First-principles data

Compound, Functional, RMS displacement of O along one axis at 298 K (r2SCAN+U) [Å], Oxygen phonon band centre calculated with r2SCAN+U [cm^-1]
spessartine (Mn3Al2Si3O12), "harmonic phonons (r²SCAN+U, with PBEsol+U's Born charges)", 0.07, 512